Simulation summary

the gas-phase reaction Ru(C2H5)Cp(CO)2 + cyclo[OSiH2OSiH2OSiH2] → Ru(OSiH2OSiH2OSiH2CH2CH3)Cp(CO)2 (second reactant: a molecular model of a siloxane ring of three Si; surface modeled: silica) was studied in PW6B95-D3(BJ)//ωB97X-D3(BJ) (remark: not checked against measurements), where its molar reaction enthalpy Δ_rH at T = 298 K equals 67.8 kJ mol⁻¹. the gas-phase dissociative ionization e⁻ + BMe(NH2) → B(NH2) + CH3⁺ + 2 e⁻ was studied in CCSD(T)//ωB97X-D3(BJ) (remark: not checked against measurements), where its thermodynamic threshold (T = 0 K) equals 12.62 eV. Within ωB97M-V//ωB97X-D3(BJ), the gas-phase abstraction MoH2Cp2 + CH3 → MoHCp2 + CH4 is found to have an Eckart-barrier tunneling enhancement factor at the highest saddle point at 100 °C of 1, an Eckart-barrier tunneling enhancement factor at the highest saddle point at 200 °C of 1, an Eckart-barrier tunneling enhancement factor at the highest saddle point at 300 °C of 1 and an Eckart-barrier tunneling enhancement factor at the highest saddle point at 400 °C of 1. Within HSE06 band edges on the r2SCAN+rVV10 line-up, a short-circuited CoSi2(111)/Hf0.5Zr0.5O2(111)/CoSi2(111) capacitor with a ferroelectric Pca2_1 film and Si-terminated electrodes (6 cation planes thick, ordered alloy, fluorite-type CoSi2 strained to fit the film, abrupt single-domain model, polarization counted from cubic fluorite) (remark: this method missed its lab check) is found to have an electron injection barrier at the electrode from which the polarization points away of 1.91 eV, a Φ_n (P pointing toward the interface) of 1.91 eV, a p-type SBH (polarization away from the interface) of 3.87 eV and a Φ_p (P pointing toward the interface) of 3.87 eV.